Computed values

Calculations on orthorhombic CaAl [Cmcm] with r2SCAN yield a permittivity at 633 nm (ε1) of -5.0 and a permittivity at 633 nm (ε2) of 14.
Calculations on orthorhombic BaAg [Pnma] with r2SCAN yield a permittivity at 633 nm (ε1) of -6.1 and a permittivity at 633 nm (ε2) of 10.
With r2SCAN, we obtain for tetragonal FeCu$_{2}$ [I4/mmm] a permittivity at 633 nm (ε1) of -4.7 and a permittivity at 633 nm (ε2) of 10.
With r2SCAN, we obtain for tetragonal ScMnCoP$_{2}$ [I-4m2] a permittivity at 633 nm (ε1) of 5.0 and a permittivity at 633 nm (ε2) of 14.
With r2SCAN, we obtain for Hf3SnCN [P-3m1] a permittivity at 633 nm (ε1) of -2.9 and a permittivity at 633 nm (ε2) of 25.
With r2SCAN, we obtain for Y2MnAgC [P4/mmm] a permittivity at 633 nm (ε1) of 3.6 and a permittivity at 633 nm (ε2) of 10.
With r2SCAN, we obtain for tetragonal La$_{2}$Pd$_{3}$CuAs$_{4}$ [P-4m2] a permittivity at 633 nm (ε1) of 5.4 and a permittivity at 633 nm (ε2) of 13.
Calculations on YZr2N3 [P-3m1] with r2SCAN yield a permittivity at 633 nm (ε1) of -8.1 and a permittivity at 633 nm (ε2) of 1.9.